Calculated properties

La3Pt2NiZnSn2 in Amm2, (110) surface, 7.8 Å film
functional: DFT-PBEsol
surface energy: 1.30 J m⁻²

Hf5Ru6Sn in No. 71
functional: PET-MAD-S 1.6 (machine-learned potential)
volume: 16.8 Å^3/atom

Ni2SbSc in No. 225
functional: DFT-PBEsol
density of states within about 0.2 eV of the Fermi energy: 0.478 states/eV per atom
Fermi-surface average of vF: 3.722 10⁵ m/s

Cs3Cl2Br in P-3m1
functional: DFT-PBEsol
formation enthalpy: -1.98 eV per atom